Calculated properties

| formula | case | method | remark | result |
|---|---|---|---|---|
| In-Ga-O in the amorphous phase (In:Ga at. ratio 1:2) | Ga atom (bonded to 4 O at 1.81 to 1.86 Å), quenched, defect-free, sample ID 2 | LAK on r2SCAN geometries | such values missed their lab check; a learned potential made the glass | NQCC C_Q for Ga-71 11.5 MHz |
| otherwise H-terminated InN(0001) | reaction H2(g) + CH3* → H* + CH4(g) (exchange with a surface group; the molecule's H atom bonds to the surface group's C atom, and the rest of the molecule stays on the surface) at a surface In atom, 0.75 ML H coverage, H on an adjacent In, 1.30 nm² surface cell | r2SCAN+rVV10 | not checked against measurements | E<sub>ads</sub> of the unreacted molecule (negative = bound) -0.18 eV; reaction energy with both reactants and products at infinite separation -0.26 eV; product-complex energy relative to the separated reactants (products adsorbed, not yet desorbed) -0.63 eV; product desorption energy 0.37 eV |
| dissociation step AlH<sub>3</sub>(N(CH<sub>3</sub>)<sub>3</sub>)(ad) → AlH<sub>3</sub>(ad) + N(CH<sub>3</sub>)<sub>3</sub>(ad) on the Rh(111) slab | - | rev-vdW-DF2 | this method missed its lab check; it probably has a faster way to split | forward barrier E<sub>a</sub>,fwd, referenced to the adsorbed reactant 1.49 eV; apparent activation energy relative to the gas-phase reactant -2.53 eV |
| 3-atom Ti cluster on CH<sub>3</sub>-terminated Si(111), with one CH<sub>3</sub> per top-layer Si atom | lowest-energy structure found, unreacted with the surface | r2SCAN+rVV10 | this method missed its lab check; an atom lies within the surface; may include a change of the surface itself; includes the cost of raising sunken adatoms to the surface; rests on an intact structure that is metastable against reacting with the surface | single-atom removal energy, referenced to an isolated adatom on the surface -0.82 eV |